gaseous HfI3 (10 Pa in 100 Pa of N2) was studied in unimolecular rate theory on r²SCAN-D4//PBE0-D3(BJ) (remark: the same calculation in ωB97M-V missed its lab check on main-group rates), where its upper bound on the total one-step unimolecular decomposition rate constant, as log10(k/s⁻¹), at 100 °C equals -36.6, its upper bound on the total one-step unimolecular decomposition rate constant, as log10(k/s⁻¹), at 200 °C equals -26.2, its upper bound on the total one-step unimolecular decomposition rate constant, as log10(k/s⁻¹), at 300 °C equals -19.5 and its upper bound on the total one-step unimolecular decomposition rate constant, as log10(k/s⁻¹), at 400 °C equals -14.9.